Calculated properties

Na2TlPS4 (#121) by GW (G0W0 from r2SCAN) => theoretical band gap 4.17 eV
Pb2AsI (R3m) by vdW-DF3-opt1 => theoretical band gap 0.00 eV
Y3AlHf2N4 (#8) by BEEF-vdW => theoretical band gap 0.00 eV
MgIn2Se4 (I-42m) by DFT-LDA => theoretical band gap 0.90 eV
Sb2SSeTe (P21/m), +3% biaxial strain in the (010) plane by HSE06+D3(BJ) => theoretical band gap 0.38 eV
RbScC2S5O (#1) by HSE06 hybrid DFT => theoretical band gap 2.16 eV
ScAlWO6 (#163) by GW (G0W0 from r2SCAN) => theoretical band gap 4.17 eV
BeCdGeS3O (#1), +2% biaxial strain in (010), no Poisson relaxation by DFT (PBEsol) => theoretical band gap 1.64 eV